Relaxed structures from a DFT study of the Ga vacancy at the perfect basal screw dislocation in GaN (P63mc)

They can include metastable forms and reference structures, such as a clean host or a free molecule. Learned potentials proposed many of the starting structures, and made any amorphous part.

The defect in the dipole's cell (Ga287N288, charge -2, net moment 1 μB), relaxed in r2SCAN:
575
Lattice="16.6421 -15.5336 1.5917 16.5744 15.5336 -1.592 0 0 12.7345" pbc="T T T"
Ga 10.366 8.064 -0.579
Ga 21.433 8.079 -0.584
N 12.209 7.437 -0.451
N 21.435 10.039 -0.527
Ga 12.214 5.492 -0.413
Ga 17.728 5.515 -0.381
N 17.729 7.466 -0.443
Ga 15.889 8.095 -0.405
N 15.896 10.044 -0.381
Ga 12.211 10.666 -0.432
Ga 17.733 10.683 -0.401
N 15.89 4.871 -0.34
N 17.734 12.634 -0.313
Ga 15.894 13.27 -0.262
N 12.197 2.259 -0.197
N 17.705 2.288 -0.217
Ga 15.878 2.921 -0.189
N 21.381 -0.304 0.046
N 15.898 -0.314 0.111
Ga 17.72 0.341 0.064
Ga 12.237 0.315 0.166
N 3.861 2.276 0.224
Ga 29.733 2.913 0.209
N 17.761 -2.896 0.324
Ga 15.927 -2.263 0.286
N 12.243 -2.919 0.374
Ga 21.49 -2.254 0.434
N 10.427 -0.326 0.365
N 26.009 2.237 0.357
Ga 10.412 -2.271 0.513
N 10.402 -5.503 0.621
Ga 7.605 2.903 0.578
N 7.607 4.848 0.638
Ga 26.037 5.478 0.562
Ga 23.313 -4.842 0.765
N 23.301 -2.9 0.841
Ga 24.191 2.865 0.752
N 24.202 4.833 0.81
Ga 24.197 8.08 0.799
Ga 6.698 -4.852 0.896
N 6.688 -2.894 0.943
N 27.025 -5.534 1.027
Ga 9.437 5.484 0.987
N 9.427 7.43 0.998
N 20.491 7.475 1.025
Ga 20.488 5.528 1.088
Ga 13.128 8.086 1.148
Ga 18.653 8.1 1.142
Ga 20.502 10.677 1.084
Ga 4.853 -2.272 1.165
Ga 27.033 -2.279 1.205
N 9.388 2.242 1.243
N 20.453 2.304 1.227
N 13.138 4.855 1.199
N 18.648 4.888 1.213
Ga 14.972 5.505 1.244
N 14.969 7.454 1.188
N 13.137 10.031 1.164
N 18.659 10.051 1.179
Ga 14.969 10.68 1.217
N 28.876 -2.926 1.281
Ga 6.643 0.35 1.318
Ga 18.629 2.936 1.347
N 14.979 12.628 1.317
Ga 18.657 13.269 1.286
N 4.84 -0.321 1.397
N 27.098 -0.341 1.446
N 14.959 2.273 1.425
Ga 13.129 2.91 1.384
N 32.547 -0.314 1.506
Ga 1.153 0.333 1.505
Ga 28.88 0.32 1.514
Ga 20.474 0.371 1.605
N 15.005 -13.255 1.744
N 18.666 -0.303 1.666
Ga 14.998 0.326 1.691
Ga 18.681 -12.606 1.769
N 13.172 -0.322 1.773
N 28.818 2.275 1.796
N 18.699 -10.656 1.925
Ga 15.008 -10.027 1.921
N 15.007 -2.904 1.897
Ga 13.171 -2.272 1.939
Ga 18.703 -2.252 1.9
Ga 9.443 0.314 1.948
Ga 4.793 2.93 1.855
Ga 26.968 2.901 1.937
N 13.175 -10.668 1.97
Ga 20.534 -10.011 2.02
N 15.007 -8.075 1.991
Ga 13.164 -7.449 2.042
Ga 18.698 -7.424 2.022
N 18.703 -5.475 2.009
Ga 15.011 -4.854 1.986
N 20.539 -2.875 2.039
N 6.586 2.238 2.04
N 20.534 -8.066 2.126
N 13.172 -5.497 2.056
Ga 20.548 -4.828 2.102
N 9.461 -2.906 2.144
N 26.989 4.86 2.12
N 9.461 -8.092 2.191
Ga 9.47 -4.859 2.223
Ga 6.659 5.494 2.221
Ga 24.234 -7.441 2.362
N 24.246 -5.494 2.377
N 23.188 2.341 2.428
Ga 23.273 5.5 2.422
N 23.264 7.461 2.406
N 7.633 -5.493 2.461
Ga 7.639 -2.259 2.525
Ga 24.295 -2.276 2.484
Ga 26.096 -4.882 2.609
N 24.514 -0.436 2.632
N 10.38 4.843 2.614
Ga 10.363 8.074 2.608
Ga 21.428 8.096 2.604
N 21.416 4.917 2.676
N 12.205 7.441 2.732
N 17.729 7.466 2.741
N 21.433 10.051 2.658
N 26.12 -2.961 2.751
N 3.92 -2.902 2.755
N 7.688 -0.317 2.751
Ga 10.37 2.902 2.833
Ga 21.379 2.978 2.778
N 15.893 4.869 2.844
Ga 12.212 5.495 2.77
Ga 17.73 5.515 2.808
Ga 15.889 8.096 2.779
N 15.896 10.045 2.802
Ga 12.204 10.672 2.754
Ga 17.732 10.686 2.783
Ga 29.776 -2.267 2.9
N 17.734 12.636 2.871
Ga 15.892 13.271 2.923
Ga 3.902 0.341 3.04
Ga 23.079 0.524 3.022
N 12.195 2.259 2.984
N 17.717 2.284 2.971
Ga 15.888 2.918 2.998
N 2.082 -0.314 3.069
N 29.804 -0.319 3.095
Ga 26.136 0.319 3.095
Ga 31.618 0.328 3.12
N 17.761 -13.254 3.338
Ga 15.926 -12.612 3.348
N 15.942 -0.309 3.294
N 21.399 -0.286 3.271
Ga 12.236 0.315 3.346
Ga 17.785 0.339 3.261
N 3.86 2.276 3.406
Ga 29.744 2.916 3.394
N 15.938 -10.661 3.5
Ga 17.772 -10.016 3.52
N 17.776 -2.885 3.507
Ga 15.939 -2.259 3.47
N 10.426 -0.326 3.546
N 26.033 2.278 3.533
N 21.461 -10.657 3.611
Ga 12.244 -10.034 3.581
N 12.239 -8.079 3.64
N 17.773 -8.067 3.605
Ga 15.933 -7.435 3.582
N 15.939 -5.485 3.58
Ga 17.78 -4.836 3.59
N 12.244 -2.916 3.555
Ga 21.499 -2.24 3.637
Ga 21.467 -7.422 3.734
N 21.475 -5.473 3.717
Ga 12.244 -4.864 3.651
Ga 10.412 -2.27 3.695
Ga 26.059 5.512 3.743
Ga 10.397 -7.446 3.767
N 10.404 -5.491 3.801
Ga 7.604 2.902 3.76
N 7.607 4.848 3.82
N 23.297 -8.093 3.924
Ga 23.318 -4.821 3.96
N 23.306 -2.875 4.045
Ga 24.211 2.948 3.975
N 24.23 4.913 3.981
Ga 24.201 8.088 3.988
Ga 6.699 -4.85 4.079
N 6.688 -2.893 4.126
N 27.018 -5.521 4.215
Ga 9.437 5.483 4.17
N 9.427 7.428 4.18
N 20.49 7.482 4.21
Ga 4.853 -2.273 4.348
Ga 20.488 5.531 4.284
Ga 13.127 8.089 4.331
Ga 18.653 8.103 4.326
N 13.135 10.034 4.346
Ga 20.501 10.681 4.271
Ga 27.014 -2.266 4.393
N 9.387 2.242 4.425
N 20.464 2.291 4.417
N 13.136 4.857 4.381
N 18.651 4.883 4.398
Ga 14.971 5.506 4.425
N 14.968 7.455 4.37
N 18.659 10.053 4.362
Ga 14.968 10.681 4.4
N 28.861 -2.918 4.468
Ga 6.642 0.349 4.501
Ga 18.649 2.925 4.541
N 14.976 12.629 4.501
Ga 18.657 13.27 4.47
N 4.839 -0.321 4.579
N 14.954 2.273 4.602
Ga 13.126 2.91 4.564
N 27.075 -0.326 4.655
N 32.547 -0.313 4.691
Ga 1.153 0.333 4.689
Ga 28.87 0.323 4.714
N 15.011 -13.255 4.927
N 13.171 -0.322 4.948
N 18.731 -0.291 4.878
Ga 14.997 0.325 4.86
Ga 20.598 0.369 4.921
Ga 18.679 -12.607 4.951
N 28.833 2.278 4.98
Ga 4.792 2.929 5.038
N 18.696 -10.657 5.106
Ga 15.012 -10.026 5.104
N 15.007 -2.905 5.074
Ga 13.172 -2.271 5.119
Ga 18.713 -2.241 5.093
Ga 9.441 0.313 5.13
Ga 26.991 2.914 5.117
N 13.18 -10.664 5.153
Ga 20.532 -10.014 5.2
N 15.01 -8.074 5.172
Ga 13.168 -7.444 5.225
Ga 18.698 -7.425 5.205
N 13.172 -5.494 5.238
N 18.704 -5.477 5.191
Ga 15.012 -4.853 5.168
N 20.542 -2.869 5.228
N 6.585 2.238 5.223
N 20.532 -8.071 5.304
Ga 20.548 -4.824 5.292
N 9.462 -2.903 5.327
N 26.998 4.875 5.302
N 9.473 -8.063 5.373
Ga 9.472 -4.855 5.408
Ga 6.659 5.49 5.404
Ga 24.234 -7.448 5.543
N 23.231 2.417 5.53
N 7.634 -5.485 5.646
N 24.245 -5.506 5.554
Ga 23.271 5.5 5.605
N 23.264 7.469 5.592
Ga 7.639 -2.26 5.709
Ga 24.252 -2.175 5.711
Ga 26.078 -4.855 5.792
N 10.38 4.841 5.797
Ga 10.361 8.077 5.786
Ga 21.429 8.094 5.791
N 21.432 10.051 5.843
N 3.92 -2.899 5.94
N 26.083 -2.926 5.937
N 7.687 -0.317 5.934
Ga 21.455 2.946 5.937
N 21.415 4.919 5.861
N 12.203 7.442 5.914
N 17.728 7.466 5.924
Ga 12.201 10.675 5.936
Ga 10.37 2.901 6.015
N 15.888 4.871 6.026
Ga 12.211 5.496 5.952
Ga 17.728 5.513 5.988
Ga 15.889 8.095 5.962
N 15.896 10.044 5.985
Ga 17.733 10.685 5.967
Ga 29.772 -2.265 6.086
N 24.385 -0.328 6.095
N 17.697 2.283 6.145
N 17.735 12.635 6.054
Ga 15.894 13.271 6.105
Ga 3.903 0.341 6.224
N 12.194 2.258 6.165
Ga 15.878 2.92 6.176
N 2.083 -0.313 6.252
N 29.805 -0.318 6.283
Ga 26.109 0.329 6.295
Ga 31.617 0.328 6.306
Ga 17.75 0.336 6.421
N 17.761 -13.254 6.522
Ga 15.926 -12.613 6.534
N 15.914 -0.314 6.463
Ga 12.235 0.314 6.525
Ga 15.934 -2.263 6.649
N 21.488 -0.292 6.606
N 3.86 2.275 6.59
Ga 29.743 2.914 6.586
N 15.937 -10.662 6.685
Ga 17.772 -10.019 6.703
N 12.245 -2.915 6.737
N 17.764 -2.899 6.681
N 10.425 -0.326 6.728
N 26.065 2.292 6.708
N 21.459 -10.658 6.794
Ga 12.252 -10.03 6.767
N 12.245 -8.075 6.824
N 17.771 -8.071 6.786
Ga 15.931 -7.438 6.766
N 15.934 -5.489 6.762
Ga 12.246 -4.862 6.835
Ga 17.776 -4.844 6.771
Ga 21.482 -2.239 6.849
Ga 21.462 -7.438 6.915
N 21.465 -5.499 6.897
Ga 10.412 -2.271 6.879
Ga 7.605 2.901 6.944
Ga 26.069 5.511 6.931
Ga 10.404 -7.438 6.954
N 10.406 -5.485 6.988
Ga 24.234 2.978 7.017
N 7.607 4.846 7.004
N 23.297 -8.098 7.107
Ga 23.305 -4.853 7.128
N 23.278 -2.934 7.214
N 24.239 4.931 7.17
Ga 24.202 8.079 7.174
Ga 6.699 -4.852 7.266
N 6.689 -2.893 7.311
N 27.014 -5.516 7.388
Ga 23.228 0.385 7.445
Ga 9.438 5.482 7.352
N 9.429 7.426 7.361
N 20.49 7.471 7.397
Ga 4.854 -2.273 7.532
Ga 20.491 5.512 7.459
Ga 13.127 8.087 7.512
Ga 18.655 8.098 7.51
N 13.136 10.031 7.525
N 18.66 10.05 7.545
Ga 20.501 10.679 7.455
Ga 27.005 -2.252 7.576
N 9.388 2.241 7.609
N 20.424 2.267 7.568
N 13.134 4.855 7.563
N 18.644 4.885 7.581
Ga 14.968 5.506 7.608
N 14.968 7.455 7.554
Ga 14.969 10.68 7.582
N 28.855 -2.917 7.65
Ga 6.643 0.348 7.685
Ga 13.123 2.909 7.747
Ga 18.633 2.927 7.708
N 14.98 12.626 7.682
Ga 18.658 13.269 7.654
N 4.839 -0.321 7.764
N 27.083 -0.322 7.847
N 14.95 2.271 7.784
N 32.552 -0.314 7.873
Ga 1.156 0.333 7.873
Ga 28.868 0.32 7.907
N 18.609 -0.32 8.044
Ga 14.986 0.322 8.038
N 15.012 -13.255 8.115
Ga 18.679 -12.608 8.136
N 13.162 -0.324 8.13
Ga 20.443 0.319 8.084
N 28.828 2.275 8.173
Ga 4.793 2.927 8.223
N 13.178 -10.666 8.342
N 18.695 -10.659 8.291
Ga 15.011 -10.028 8.291
N 15.004 -2.909 8.256
Ga 13.169 -2.273 8.303
Ga 18.692 -2.263 8.273
Ga 9.443 0.313 8.314
Ga 26.973 2.887 8.309
Ga 20.531 -10.019 8.386
N 15.01 -8.077 8.358
Ga 13.166 -7.447 8.414
Ga 18.693 -7.434 8.389
N 13.17 -5.496 8.424
N 18.691 -5.492 8.375
Ga 15.01 -4.857 8.351
N 20.509 -2.919 8.405
N 6.586 2.237 8.407
N 20.53 -8.077 8.49
Ga 20.538 -4.847 8.47
N 9.462 -2.906 8.512
N 23.212 2.259 8.544
N 26.989 4.849 8.498
N 9.477 -8.065 8.557
Ga 9.472 -4.86 8.595
Ga 6.66 5.488 8.589
Ga 24.233 -7.452 8.727
N 24.244 -5.512 8.738
N 7.634 -5.491 8.833
Ga 24.24 -2.295 8.847
N 24.343 -0.415 8.815
Ga 23.272 5.477 8.789
N 23.263 7.447 8.782
Ga 7.639 -2.261 8.894
Ga 26.085 -4.874 8.977
N 10.38 4.841 8.981
N 21.424 4.865 9.034
Ga 10.364 8.067 8.969
Ga 21.43 8.089 8.972
N 21.434 10.046 9.026
N 3.921 -2.9 9.124
N 26.092 -2.948 9.126
N 7.688 -0.318 9.118
Ga 21.432 2.885 9.065
Ga 12.212 5.493 9.136
N 12.207 7.438 9.098
N 17.727 7.465 9.108
Ga 15.889 8.095 9.145
Ga 12.208 10.667 9.118
Ga 10.37 2.9 9.2
N 15.885 4.87 9.21
Ga 17.723 5.514 9.168
N 15.896 10.044 9.168
Ga 17.734 10.682 9.15
N 17.737 12.633 9.238
Ga 29.777 -2.268 9.263
N 17.691 2.28 9.329
Ga 15.896 13.269 9.288
N 2.085 -0.314 9.437
Ga 3.905 0.34 9.408
N 12.195 2.258 9.351
Ga 15.872 2.92 9.359
N 29.821 -0.323 9.462
Ga 26.014 0.268 9.468
Ga 31.626 0.328 9.487
Ga 17.704 0.33 9.604
N 17.762 -13.255 9.708
Ga 15.927 -12.614 9.72
N 15.882 -0.319 9.654
N 21.347 -0.338 9.662
Ga 12.234 0.313 9.711
Ga 15.923 -2.267 9.835
N 3.862 2.275 9.775
Ga 29.739 2.912 9.771
N 15.937 -10.663 9.872
Ga 17.771 -10.021 9.89
N 15.929 -5.492 9.948
N 12.243 -2.918 9.922
N 17.754 -2.905 9.872
N 10.424 -0.327 9.913
N 26.007 2.224 9.891
N 21.46 -10.659 9.98
Ga 12.243 -10.041 9.957
N 12.24 -8.084 10.011
N 17.77 -8.074 9.974
Ga 15.93 -7.44 9.952
Ga 12.243 -4.867 10.021
Ga 17.772 -4.849 9.955
Ga 21.465 -2.208 9.994
Ga 10.396 -7.453 10.146
Ga 21.462 -7.441 10.1
N 21.464 -5.502 10.083
Ga 10.411 -2.272 10.063
Ga 7.605 2.901 10.129
Ga 26.023 5.456 10.111
N 10.403 -5.497 10.177
Ga 24.15 2.768 10.169
N 7.607 4.846 10.19
N 23.298 -8.1 10.293
Ga 23.301 -4.853 10.311
N 24.194 4.781 10.341
Ga 6.699 -4.853 10.449
N 23.275 -2.925 10.395
Ga 24.197 8.076 10.357
N 6.689 -2.895 10.495
Ga 9.438 5.481 10.537
N 9.43 7.426 10.546
N 27.022 -5.53 10.571
Ga 20.492 5.503 10.623
N 20.492 7.46 10.573
Ga 20.502 10.676 10.638
Ga 4.854 -2.274 10.717
N 13.135 4.855 10.748
N 14.969 7.454 10.738
Ga 13.128 8.084 10.697
Ga 18.656 8.094 10.692
N 13.138 10.028 10.711
N 18.661 10.047 10.729
N 28.871 -2.926 10.83
Ga 27.026 -2.274 10.755
N 9.389 2.242 10.795
N 20.438 2.293 10.753
N 18.644 4.886 10.761
Ga 14.969 5.505 10.793
Ga 14.97 10.679 10.766
Ga 18.658 13.268 10.837
N 4.84 -0.322 10.948
Ga 6.644 0.348 10.869
Ga 13.124 2.909 10.933
Ga 18.625 2.933 10.882
N 14.982 12.627 10.866
N 27.085 -0.341 10.983
N 14.952 2.272 10.974
N 32.555 -0.315 11.057
Ga 1.157 0.333 11.057
Ga 20.405 0.341 11.109
Ga 28.865 0.317 11.061
N 18.592 -0.313 11.23
Ga 14.98 0.323 11.234
N 15.011 -13.255 11.301
Ga 18.681 -12.607 11.321
N 13.159 -0.325 11.32
N 28.804 2.272 11.349
N 15.001 -2.909 11.446
Ga 4.794 2.929 11.407
N 13.178 -10.669 11.529
N 18.697 -10.658 11.477
Ga 15.01 -10.028 11.476
N 15.008 -8.077 11.544
Ga 15.008 -4.858 11.537
Ga 13.167 -2.274 11.489
Ga 18.691 -2.259 11.451
Ga 9.444 0.314 11.499
Ga 26.939 2.877 11.484
Ga 20.533 -10.017 11.571
Ga 13.164 -7.452 11.597
Ga 18.695 -7.431 11.573
N 13.169 -5.5 11.609
N 18.694 -5.487 11.559
Ga 20.539 -4.838 11.649
N 20.518 -2.902 11.594
N 6.587 2.237 11.592
N 9.457 -8.105 11.742
N 20.531 -8.074 11.678
N 9.462 -2.906 11.696
N 26.973 4.839 11.675
Ga 9.47 -4.86 11.778
Ga 6.66 5.492 11.774
Ga 24.235 -7.45 11.911
N 24.247 -5.507 11.923
N 23.169 2.317 11.924
N 7.633 -5.496 12.016
Ga 24.292 -2.311 12.008
N 24.519 -0.465 11.978
Ga 23.274 5.45 11.959
N 23.268 7.426 11.958
Ga 7.639 -2.26 12.077
Ga 26.097 -4.89 12.16
Ga 23.005 0.442 12.153
N 10.38 4.843 12.167
N 21.41 4.899 12.222
N 26.123 -2.97 12.307
N 3.921 -2.903 12.308
N 7.689 -0.317 12.302
Ga 21.359 2.96 12.292
Ga 29.78 -2.268 12.445
Ga 10.371 2.901 12.385
N 2.085 -0.315 12.621
N 29.81 -0.321 12.634
Ga 3.904 0.341 12.592
Ga 26.096 0.275 12.642
Ga 31.62 0.328 12.666
N 17.763 -13.254 12.892
Ga 15.928 -12.613 12.903
N 15.939 -10.662 13.055
Ga 12.231 -10.045 13.135
Ga 17.773 -10.017 13.073
Ga 15.931 -7.437 13.135
N 15.933 -5.488 13.133
Ga 17.775 -4.843 13.139
N 21.462 -10.657 13.164
N 12.234 -8.087 13.193
N 17.772 -8.069 13.159
Ga 12.242 -4.868 13.204
Ga 10.389 -7.461 13.32
Ga 21.466 -7.43 13.284
N 21.471 -5.485 13.267
N 23.299 -8.094 13.478
